Calculated properties

compound & space group & case & functional & remark & result \\
\hline
interstitial H in amorphous In-Zn oxide (In:Zn = 1:2) & - & 156-atom sample no. 3 & HISS + transition-state theory with r²SCAN prefactors & a learned potential made the glass; the activation energy is too high, to judge by measurements; the highest saddle's energy is only estimated & activation energy of the defect's diffusivity at charge +1, 100 to 400 °C 1.43 eV; base-10 logarithm of the diffusivity prefactor D$_{0}$ in cm²/s in the +1 charge state, 100–400 °C -0.7 \\
organosilicate glass (SiCOH) with one methyl group to three Si (modelled as Si30C10O55H30) & - & one Cl2 molecule, at one cell's lowest site, centred 2.6 Å from the nearest atom of the undisturbed glass, closest contact Cl to H 2.91 Å & r²SCAN on r²SCAN+rVV10 geometries & not checked against measurements; the glass is a bond-switching model & E$_{sol}$ (vs. free gas, < 0 if bound) -0.18 eV \\
a-Si$_{3}$N$_{4}$ with 4.3 NH$_{2}$/nm² and 4.3 NH/nm² & - & reaction C2H3O2* + H2O → AcOH + OH* at a full inhibitor layer of acetic acid (bound by AcOH + NH2* → C2H3O2* + NH3; 4.3 per nm²), 1.16 nm² cell & r²SCAN+rVV10 & one patch of a glass that a learned potential made; the saddle covers only part of the step; the slab has a lower form; the top comes before the co-reactant splits & d$_{TS}$(H–O) of the bond formed in the reaction 1.64 angstrom; d$_{TS}$(O–Si) of the bond formed in the reaction 2.34 angstrom; d$_{TS}$(O–H) of the bond cleaved in the reaction 0.99 angstrom; d$_{TS}$(O–Si) of the bond cleaved in the reaction 1.71 angstrom; lower bound on ν$_{imag}$ of the transition state 116 1/cm; zero-point energy correction to the transition-state energy relative to the separated reactants 0.12 eV \\
a-InGaZnO$_{4}$ & - & In atom (bonded to 6 O; 3.75 Å from the defect) at an O vacancy (charge 0; the missing O was bonded to 3 In and 1 Zn; nearest metals In at 1.3 Å, In at 2.1 Å, Zn at 2.2 Å, In at 2.9 Å and Ga at 3.0 Å) & LAK on r²SCAN geometries & such values missed their lab check, which had only other elements; a learned potential made the glass & C_Q(¹¹⁵In) 226 MHz \\
gaseous [Mo(OiPr)4]2 & - & - & PBE0-D3(BJ) & a ground state's spin is unsure & energy of the broken-symmetry singlet relative to the quintet -12.4 kJ/mol \\
Al(CH$_{3}$)$_{3}$F adsorbed on the (100) facet of RuAl with Al as the terminating layer & - & - & RPBE//rev-vdW-DF2 & the same calculation in rev-vdW-DF2 missed its lab check & formation energy relative to Al(s), CH$_{4}$(g), HF(g) and H$_{2}$(g) -0.27 eV \\
silanol-terminated SiO$_{2}$(101) in the α-cristobalite structure, α$_{OH}$ = 4.9 OH/nm² (single silanols only) & - & reaction O-SiMe2(NMe2)* + H2O → O-SiMe2(OH)* + HNMe2 (co-reactant's ligand exchange; following O-H* + SiMe2(NMe2)2 → O-SiMe2(NMe2)* + HNMe2; the grafted Si is bonded to one O of the surface), 1.63 nm² cell & r²SCAN+rVV10 & this method missed its lab check on barriers; a higher saddle may lie on the way & activation barrier from the adsorbed state 0.89 eV; relative energy of the transition state (zero = separated reactants) 0.14 eV; energy barrier of the reverse surface reaction, from adsorbed products 0.60 eV \\
gaseous Te(SiH3)Cl & - & name: chloro(silyl)tellurium & binary-encounter-Bethe (BEB) theory on Hartree-Fock orbitals with an ωB97M-V threshold & not checked against measurements & σ$_{ion}$ (total, electron impact, 70 eV) 12.5 Å²; σ$_{ion}$ (total, electron impact, 100 eV) 11.5 Å²; σ$_{ion}$ (total, electron impact, 200 eV) 8.48 Å²; σ$_{ion}$ (total, electron impact, 500 eV) 4.69 Å²; σ$_{ion}$ (total, electron impact, 1000 eV) 2.77 Å² \\
F in place of one Si atom 5.4 Å below the Si-terminated C49-TiSi2(021) surface & - & axes a < c < b & BEEF-vdW on rescaled rev-vdW-DF2 geometries & the same calculation in rev-vdW-DF2 missed its lab check on pure metals; the real surface would probably be partly covered by its own adatoms & F_Si defect formation energy with chemical potentials fixed by gas-phase HF minus ½ H$_{2}$ for F and the elemental solid for Si 1.80 eV \\
bare GaAs (001) slab with a c(4×4)β surface reconstruction & - & reaction As2(g) → As2* (adsorption of a growth species), 1.28 nm² cell & RPBE//r²SCAN+rVV10 & not checked against measurements; a bond of the slab itself opens; includes a rearrangement of the surface & energy of adsorption (negative when energetically favourable) -0.27 eV \\
cleavage of the Ir(CO)$_{2}$(NO)–CO bond in gas-phase Ir(CO)$_{3}$(NO) & - & - & ωB97M-V//ωB97X-D3(BJ) & not checked against measurements & bond dissociation energy at 0 K 1.24 eV \\
indium gallium oxide (amorphous, 1 In per 2 Ga) & - & O atom (neighbours Ga at 1.86 Å (which has 3 O), Ga at 1.88 Å (4 O), In at 2.25 Å (6 O); 2.88 Å from the defect) at an O vacancy (charge +1; the missing O was bonded to 1 In and 2 Ga; nearest metals Ga at 1.8 Å, Ga at 1.9 Å, In at 2.0 Å, Ga at 3.0 Å and Ga at 3.3 Å) & r²SCAN & a learned potential made the glass; this form is never the stable one in HSE06 & s-like net spin within the atom's PAW radius 0.007 electrons; p-orbital spin population in the atom's PAW sphere 0.048 electrons \\
dissociative electron attachment to gas-phase WFCl$_{5}$ yielding F⁻ and WCl$_{5}$ & - & - & r²SCAN-D4//ωB97X-D3(BJ) & not checked against measurements & 0 K thermochemical threshold energy 0.86 eV \\
CF3 adsorbed on bare Ir(111) & - & coverage 0.98 per nm², intact & rev-vdW-DF2 & - & minimum C-Ir distance between adsorbate C and surface Ir 2.08 angstrom \\
pristine W(110) compared with an amorphous Si$_{3}$N$_{4}$ surface carrying 4.3 NH$_{2}$ and 4.3 NH groups per nm² & - & initial uptake of (diisopropylamino)silane after the inhibitor aniline (100 Pa; a full layer wherever it stays), precursor at 10 Pa & transition-state theory on optB88-vdW//r²SCAN+rVV10 (no better than guessing on published processes) & r2SCAN+rVV10 missed its lab check on sticking probabilities; first steps on ideal surfaces, not a film's selectivity; one patch of a glass that a learned potential made; the slab has a lower form; this approach missed its lab check on selectivity; uptake on Si3N4 may be too low; uptake on W(110) may be too high & log10 of the W(110)/Si$_{3}$N$_{4}$ uptake rate ratio at 150 °C 11.4; log10 of the W(110)/Si$_{3}$N$_{4}$ uptake rate ratio at 250 °C 10.4; log10 of the W(110)/Si$_{3}$N$_{4}$ uptake rate ratio at 350 °C 9.8 \\
Pt$_{2}$Al$_{3}$ intermetallic & P$\bar{3}$m1 & antisite Al on the Pt sublattice (Al$_{Pt}$) & r²SCAN + dilute-defect thermodynamics & not checked against measurements & E$_{f}$,eff (low T, stoichiometric composition) 1.85 eV \\
amorphous HfO2 with 6.7 OH per nm² & - & reaction [C2H2N3]* + Hf(NMe2)4 → NMe2* + [C2H2N3]Hf(NMe2)3* (Hf(NMe2)4 = tetrakis(dimethylamido)hafnium) at a full inhibitor layer of 1,2,4-triazole (bound by triazole + OH* → C2H2N3* + H2O; 4.2 per nm²), less one molecule per cell,, 1.19 nm² cell & optB88-vdW//r²SCAN+rVV10 & not checked against measurements; one patch of a glass that a learned potential made & ΔE$_{r}$ for forming the adsorbed products from the non-interacting reactants -1.25 eV \\
HCO adsorbed on the (110) facet of Mo$_{3}$Si with Si as the terminating layer & - & - & optB88-vdW//rev-vdW-DF2 & the same calculation in rev-vdW-DF2 missed its lab check & reaction energy to form it from the gases CH$_{4}$, H$_{2}$O and H$_{2}$ 1.43 eV \\
gas-phase reaction ReCp(CO)2(PMe3) → ReCp(CO)(PMe3) + CO & - & - & CCSD(T)//PBE0-D3(BJ) & not checked against measurements; a ground state's spin is unsure & enthalpy of bond dissociation at 298 K 299.0 kJ mol⁻¹ \\
F in place of one Co atom 2.1 Å below the Al/Co-terminated CoAl(110) surface & - & F relaxes off the site & BEEF-vdW on rescaled rev-vdW-DF2 geometries & the same calculation in rev-vdW-DF2 missed its lab check on pure metals; metastable, as the impurity lies over 1 eV lower away from the site & E$_{sub}$ (F from HF(g) − ½ H$_{2}$(g), Co to FM bulk Co) 2.07 eV; segregation energy relative to the equivalent site 4.1 Å below the surface (negative if this site is favored) -0.54 eV \\
amorphous TiO2 with 4.1 OH per nm² & - & reaction Ru(EtCp)2 → Ru(EtCp)* + EtCp* (Ru(EtCp)2 = bis(ethylcyclopentadienyl)ruthenium), 1.46 nm² cell, gas at 10 Pa & transition-state theory on rev-vdW-DF2//r²SCAN+rVV10 & this method missed its lab check on sticking probabilities; a higher saddle may lie on the way; one patch of a glass that a learned potential made; the saddle covers only part of the step; the saddle may be that of another motion; with estimated vibrations & log10(k/s⁻¹) from the adsorbed state at 250 °C -17.7 \\
gaseous MoO2H2 & - & name: dihydridodioxomolybdenum & B2GP-PLYP-D3(BJ)//ωB97X-D3(BJ) & not checked against measurements; spin-contaminated & vertical ionization potential 12.52 eV \\
Mo((CH3)3CN) adsorbed on Si-terminated tetragonal MoSi2(112) & - & - & rev-vdW-DF2 & this method missed its lab check & formation energy relative to Mo(s), CH$_{4}$(g), NH$_{3}$(g) and H$_{2}$(g) 2.14 eV \\
Si(100)-(2×1) passivated with one H per dimer atom (two per dimer) & - & etch step (*Si)2SiCl2 → the surface without it + SiCl2(g) (SiCl2 leaving; once the site has reacted with 1 HCl), 1.18 nm² cell & rev-vdW-DF2//r²SCAN+rVV10 & r2SCAN+rVV10 missed its lab check on barriers; a spin crossing wasn't calculated; the saddle may be that of another motion & E$_{a}$,overall (largest rise from any state to a later one, incl. desorption) 2.99 eV \\